DFT results

With r2SCAN meta-GGA, we obtain for Mo2 Nb1 Si2 V3 (space group Pmm2) a density of states within about 0.2 eV of the Fermi level of 0.617 states/eV per atom.
Calculations on Co2 Ga3 (space group P-3m1) (uniaxial ε_[0001] = +2%, ε⊥ = 0) with MS0 yield a density of states within about 0.2 eV of the Fermi level of 0.835 states/eV per atom.